surface-bound atomic oxygen on iridium (100), lowest-energy site at a coverage of 1.7 O/nm² | BEEF-vdW on rescaled rev-vdW-DF2 geometries (remark: the same calculation in rev-vdW-DF2 missed its lab check on pure metals; the real surface reconstructs, unlike this one) | adsorption energy (O taken from gaseous H2O minus H2, negative if exothermic) 0.53 eV
adatom of phosphorus on the PtSi(011) surface terminated by silicon atoms, lattice setting b < a < c, 1.3 × 10¹⁴ P atoms/cm², preferred site | r²SCAN+rVV10 on rescaled rev-vdW-DF2 geometries (remark: the same calculation in rev-vdW-DF2 missed its lab check on pure metals) | adsorption energy (P taken from gaseous PH3 minus 3/2 H2, negative if exothermic) -0.27 eV
atomic B on the Mo(111) surface, 1.9 B atoms/nm², most stable site | RPBE on rescaled rev-vdW-DF2 geometries (remark: the same calculation in rev-vdW-DF2 missed its lab check on pure metals) | adsorption energy (B taken from gaseous BH3 minus 3/2 H2, negative if exothermic) -0.87 eV
one Xe atom on free-standing monolayer h-BN with a 16-atom hole (four rings, fused as in pyrene) whose 10 rim atoms each carry one H, faces of the relaxed defect differ, and one is labelled the upper face | RPBE-D3(0) on r²SCAN+rVV10 geometries (remark: r2SCAN+rVV10 missed its lab check on the few such cases measured) | adsorption energy (in its physisorption well on the upper side, negative if bound) -0.182 eV